- MgTi₂Co₃ (P4/mmm, no. 123): rVV10 magnetic moment 0.2 μB/atom
- MoAl12 (Im-3): r2SCAN+SOC (remark: doubtful) density of states within about 0.4 eV of the Fermi level 0.297 states/eV per atom
- MgB4 (Pnma), Ta substituting for Mg, 1 in 8: r2SCAN net spin moment of the cell 0.926 μB, largest spin moment on one atom 0.389 μB
- NdP₅ (P2₁/m, no. 11): HISS magnetic moment 0.5 μB/atom
- HfScAl3 (C2): vdW-DF3-opt2 calculated band gap 0.0 eV
- U₃Pt₃Sn₄ (I4̄3d, no. 220), Cd_{Sn}, 1 in 16: PET-OMat-S (machine-learned potential) (remark: not the ground state) substitution energy 0.8 eV
- Ce2Pd2Cd, (100) film, about 12 Å thick, with La for the outermost Ce: PBEsol magnetic moment 0.1 μB/atom
- Sr2Bi2O5 (P21/m), Mg substituting for Bi (site 1 of 2), 1 in 8: HSE06 (remark: doubtful: it includes the strain energy of another functional's geometry) substitution energy -0.1 eV
- Pd₃Se₂ (R3, no. 146), P_{Se}, 1 in 14: r2SCAN+SOC density of states within about 0.4 eV of the Fermi level 0.401 states/eV per atom
- NiSn2 (Fm-3m), neutral H interstitial, 24-atom cell, Sn-rich: HSE06 (remark: doubtful: it includes the strain energy of another functional's geometry) formation energy 1.1 eV
- Hg3ZnSeTe3 (Pmm2): PET-MAD-S 1.6 (machine-learned potential) bulk modulus 43 GPa
- NbZn₃ (P6̄m2, no. 187): HSE06 density of states within about 0.4 eV of the Fermi level 0.496 states/eV per atom